Simulation summary

Y3CoO6 (Cmc21) was studied in r2SCAN meta-GGA, where its free path beyond which half of the heat is carried at 300 K by the Boltzmann equation in r2SCAN equals 33.2 nm and its share of the heat-carrying phonons' scattering that is by four-phonon collisions at 300 K by the Boltzmann equation in r2SCAN equals 5.5 %.